First-principles data

## 4H-silicon carbide (space group P63mc, no. 186), F in an interstitial position neighboring a substitutional Be impurity at the Si site, 4H polytype, charge 0, spin 1/2, on the hexagonal site of Si, about Cs symmetry, nucleus: Si with 4 C at 1.88 to 1.89 Å, 4.54 Å from the atom with the most spin
r2SCAN on HSE06 geometries results
remark: the isotropic part lacks core polarization
isotropic ²⁹Si hyperfine coupling a: -9.22 MHz
axial ²⁹Si hyperfine coupling b (A∥ = a + 2b): -1.80 MHz

## diamond cubic Si (space group Fd-3m), Au on Si's site next to interstitial Na, charge -1, spin 1/2, about C1 symmetry, nucleus: Si with 4 Si at 2.35 to 2.36 Å, 5.89 Å from the atom with the most spin
DD-PBE0 on HSE06 geometries results
remark: the isotropic part lacks core polarization
isotropic ²⁹Si hyperfine coupling a: -20.2 MHz
axial ²⁹Si hyperfine coupling b (A∥ = a + 2b): -3.64 MHz